Calculated properties

Compound & Symmetry & Method & Electron effective mass mn* (density of states) [m0] & NC (300 K) [cm^-3] & Splitting between the lowest and second-lowest conduction bands [eV] & Hole effective mass [m0] & Hole DOS effective mass [m0] & Effective density of states for holes at room temperature [cm^-3] \\
\hline
Tl₂CdSiSe₄ & I4̄2m & r2SCAN+rVV10 & 0.44 & 7.3e+18 & 1.61 & 0.68 & 1.3 & 3.9e+19 \\
Sr₅CaTe₆ & C2/m & r2SCAN+rVV10 & 0.91 & 2.2e+19 & 0.46 & 0.65 & 1.2 & 3.5e+19 \\